A15 trimolybdenum silicide (Pm-3n)
functional: OFR2
bulk modulus B0: 268 GPa

CuSe3Br (Pmna)
functional: r2SCAN+rVV10, Reuss's bound, as under hydrostatic pressure
bulk modulus B0: 18 GPa